Simulation summary

compound & space group & system & theory & result \\
\hline
CdSn₅O₆ & Pmm2 & - & PBE+D3(BJ) & cell length a 3.848 Å; unit-cell parameter b 11.43 Å; cell parameter along the c axis 4.672 Å; crystallographic density Dx 6.481 g/cc; avg. NN distance rNN 2.195 Å; average interlayer spacing 4.672 Å \\
SiGe₇ & Pmm2 & - & GGA-PBE & cell length a 4.059 Å; unit-cell parameter b 8.123 Å; cell parameter along the c axis 5.705 Å \\
RuRh & R3̄m & - & GGA-PBEsol & cell length a 2.663 Å; cell parameter along the c axis 13.11 Å; crystallographic density Dx 12.62 g/cc; avg. NN distance rNN 2.663 Å; min. internuclear distance 2.663 Å \\
MoCSi & I4mm & As replacing C (As_C), 1 out of 9 & r²SCAN & cell length a 2.995 Å; cell parameter along the c axis 8.673 Å; mean dopant–neighbour distance over the 4 closest atoms 2.627 Å; atomic volume change ΔΩ/Ω0 3.278 % \\
Fe₂PtNi & Pmmm & - & GGA-PBEsol & cell length a 2.609 Å; unit-cell parameter b 3.617 Å; cell parameter along the c axis 5.148 Å; crystallographic density Dx 12.49 g/cc; avg. NN distance rNN 2.479 Å; min. internuclear distance 2.404 Å \\
In2GaAlSb4 & Pmm2 & Zn substituting for Ga, 1 in 4 & GGA-PBEsol & cell length a 4.444 Å; unit-cell parameter b 8.927 Å; cell parameter along the c axis 6.351 Å; mean dopant–neighbour distance over the 4 closest atoms 2.630 Å; atomic volume change ΔΩ/Ω0 -0.426 % \\
Hf4CN3 & Cmmm & Zr substituting for Hf (next to 2 C and 4 N), 12.5% Zr & r²SCAN & cell length a 6.442 Å; unit-cell parameter b 9.107 Å; cell parameter along the c axis 3.218 Å; mean dopant–neighbour distance over the 6 closest atoms 2.301 Å; atomic volume change ΔΩ/Ω0 0.645 % \\
CdAlGaSe₄ & C2 & - & r²SCAN & cell length a 8.238 Å; unit-cell parameter b 10.74 Å; cell parameter along the c axis 5.826 Å; crystallographic density Dx 4.781 g/cc; avg. NN distance rNN 2.441 Å; mean separation ⟨d⟩ between gallium and its 4 closest neighbors 2.422 Å \\